compound	symmetry	theory	formation energy [eV/atom]
hafnium tantalum nitride (HfTaN)	C2/m	r2SCAN	-1.21
Ti6Co5Pd intermetallic	Immm	r2SCAN	-0.40
Ba2Ag6AuZn intermetallic	C2/m	r2SCAN	-0.20
La2YPt9 intermetallic	R-3m	r2SCAN	-0.97
KCuAlF6	Pnma	r2SCAN+U	-3.08
CsRb2TcCl8	P2/m	r2SCAN+rVV10	-1.67
copper indium titanium selenide (Cu3InTiSe4)	P21/m	r2SCAN	-0.57
CoNi2Zn intermetallic	Cmmm	r2SCAN	-0.07